First-principles data

defect chalcopyrite Al2CdTe4 (space group I-4), Te(Cd) center; r2SCAN+rVV10 with HSE06 band edges (remark: further charges may be stable); ZPL position for hole capture by a center of charge -2: 1.57 eV; Franck–Condon relaxation energy on hole trapping by the -2 charge state: 0.42 eV; peak photon energy emitted if hole capture by the -2 charge state is radiative: 1.15 eV; emission bandwidth at 300 K for hole capture by a center of charge -2: 0.35 eV
BrOTi (space group Pmmn); r2SCAN+U+rVV10; exfoliation energy: 15.0 meV/Å^2; energy of exfoliation: 33 meV/atom; ionisation energy I of the free-standing layer: 5.94 eV; single-layer electron affinity: 4.60 eV
4H-CSi, P(C)-B(Si) pair; r²SCAN (remark: B_Si–P_C(+1) can rearrange into a lower defect; B_Si–P_C(0) can rearrange into a lower defect; at or just beyond a band edge in HSE06); trap level Et − Ev (0/+1): -0.17 eV
alpha-Bi2O5Se (space group Aem2), V(Se)⁰ center, Se-rich regime; r2SCAN+rVV10; ΔEf: 5.0 eV
Ti0.25Cr0.75B2 (space group P6/mmm), random mixed crystal; r²SCAN; mean abs. μ_spin in Cr spheres: 1.89 μB
ordered Mg0.75Zn0.25Se (space group P-43m), (110) facet, Mg2Se2 termination above MgZnSe2, from the bulk band edges; r2SCAN+rVV10; IP: 6.3 eV
Ga3N3OZn (space group P1), Li(Zn) center, site 1a: 0.16 0.82 0.25; HSE (remark: further charges may be stable); acceptor ionization energy (-1/0): 0.63 eV; trap depth Ec − Et (-1/0): 1.98 eV
PbSnTe2 (space group R3m), vanadium at the Sn position, under the most favorable growth conditions for the defect; r2SCAN+rVV10 with HSE06 band edges; formation energy at the VBM for charge state +2: 0.75 eV; formation energy at the VBM for charge state +1: 0.45 eV; formation energy at the VBM for charge state 0: 0.41 eV
BCa3N3 (space group P4/mmm), N(B) center; r2SCAN with HSE06 band edges (remark: further charges may be stable); no. of unpaired e⁻ (charge 0): 0.00; no. of unpaired e⁻ (charge -1): 1
SeS (space group P1), (001) surface, ending in half a plane of Se over S, S, Se and Se, from the bulk band edges; r2SCAN+rVV10; electron affinity χ: 3.7 eV
B-Nb2O5 (space group C2/c), O vacancy, site 8f at 0.11 0.45 0.97; r2SCAN with HSE06 band edges (remark: further charges may be stable); emission bandwidth at 300 K for hole capture by a center of charge +1: 0.64 eV
CsK2 (space group P6_3/mmc), (0001) facet, Cs termination above 3 K; r²SCAN; WF: 1.8 eV
BaCu3O4 (space group Cmmm), neutral O vacancy, O-rich; r²SCAN; E_f (unrelaxed): 3.16 eV; change in net magnetisation: 0.0 μB
Ni7Pt (space group Fm-3m), (110) facet, half a plane of Ni termination above Ni3Pt; r²SCAN; on-site magnetic moment μ of the outermost Ni atoms: 0.92 μB
ErPtSn (space group P-62m), (0001) facet, Pt2Sn3 termination above Er3Pt and, on the other side, Er3Pt termination above Pt2Sn3; r²SCAN; average surface energy of the two slab faces: 1.53 J m-2; half the trace of the mean surface stress tensor (tensile positive): 0.8 N/m
epsilon-Fe3Ge, V(Fe)⁰ center, Fe-rich regime; r²SCAN; ΔEf: 1.0 eV